[derived from HSE06, and from the study of doping limits (r²SCAN, against HSE06's band edges)] Cd2ZnO3 (Imm2): separation of the n-type and p-type Fermi-level pinning energies = 3.30 eV
[derived from HSE06, and from the study of doping limits (r²SCAN, against HSE06's band edges)] CdBe4Te5 (I-4): separation of the n-type and p-type Fermi-level pinning energies = 2.62 eV
[derived from HSE06, and from the study of doping limits (r²SCAN, against HSE06's band edges)] pretulite (scandium phosphate): separation of the n-type and p-type Fermi-level pinning energies = 4.83 eV
[derived from HSE06, and from the study of doping limits (r²SCAN, against HSE06's band edges)] HgZnSi₂As₄ (I4̄, tetragonal): separation of the n-type and p-type Fermi-level pinning energies = 1.05 eV